{"compound": "hexagonal NiO2", "space_group": "P6_3mc, No. 186", "system": "freestanding sheet, layer count 2", "method": "HSEsol", "calculated band-gap energy [eV]": 2.80}
{"compound": "(010)-oriented monoclinic AuSbSe3Sr surface", "space_group": "P2_1/m, No. 11", "system": "4.0 Å thick", "method": "rMS-RPBEl", "remark": "doubtful: it includes the strain energy of another functional's geometry", "E_surf [J m-2]": 0.14}